Calculated properties

r²SCAN+rVV10 predicts that P63/mcm Sc5Si3(10-10) on Pm-3m BaSnO3(110) has a minimum distance across the interface d_min of 1.98 Å and an interfacial dipole shift of -1.36 eV. r²SCAN+rVV10 with HSE06 band edges gives P-3m1 MgBr2(0001) on P-3m1 SnS2(0001) a ΔEv (film relative to the substrate) of -0.477 eV and a ΔEc (film relative to the substrate) of 2.70 eV. r²SCAN+rVV10 gives ZnS(110) [F-43m]/BN(110) [F-43m] a work of separation (WoS) of 0.210 J m-2, a minimum distance across the interface d_min of 2.05 Å and an interfacial dipole shift of -0.304 eV. HSE06 + SOC gives the interface of GeSn (12.5% Sn) with SiSn (12.5% Sn), coherently strained to (110)-oriented Ge a ΔEc (second layer relative to the first layer) of -0.115 eV, a ΔEv (first layer relative to the second layer) of 0.667 eV, a computed band gap of the first layer of 0.266 eV and a computed band gap of the second layer of 0.817 eV. r²SCAN+rVV10 gives Ge(110) [Fd-3m]/Ca2SiO4(100) [Pnma] a work of separation (WoS) of 0.576 J m-2, a minimum distance across the interface d_min of 1.89 Å and an interfacial dipole shift of 2.06 eV. r²SCAN+rVV10 with HSE06 band edges predicts that CaF2(111) [Fm-3m] on CaS(100) [Fm-3m] has a ΔEv (film relative to the substrate) of -4.29 eV and a ΔEc (film relative to the substrate) of 1.81 eV. r²SCAN+rVV10 gives Fm-3m YP(100) on Ia-3 In2O3(110) a minimum distance across the interface d_min of 2.16 Å and an interfacial dipole shift of -0.232 eV. r²SCAN+rVV10 with HSE06 band edges gives Fm-3m CdF2(111) on Cmc21 Si2N2O(010) a ΔEv (film relative to the substrate) of -3.22 eV and a ΔEc (film relative to the substrate) of -4.64 eV. r²SCAN+rVV10 with HSE06 band edges predicts that a MoO3/ZrNCl van der Waals heterostructure (remark: unreliable, as it has next to no gap) has a ΔEc (top layer relative to the bottom layer) of -2.06 eV. r²SCAN+rVV10 with HSE06 band edges predicts that TaBO4(110) [I4_1/amd] on SrTiO3(100) [Pm-3m] has a ΔEv (film relative to the substrate) of -0.769 eV and a ΔEc (film relative to the substrate) of 1.19 eV. r²SCAN+rVV10 gives I41/a CaMoO4(001) on Fd-3m Gd2Ti2O7(100) a work of separation (WoS) of 1.26 J m-2, a minimum distance across the interface d_min of 2.19 Å and an interfacial dipole shift of 0.0462 eV. DFT-r2SCAN predicts that Ta2TiGeC2 (P6_3/mmc, hexagonal) has a calculated density of 10.97 g cm⁻³, a formation energy with respect to competing phases of 28 meV/atom, a cohesive energy per atom of 7.32 eV/atom and a Fermi-level density of states of 0.31 per eV per atom.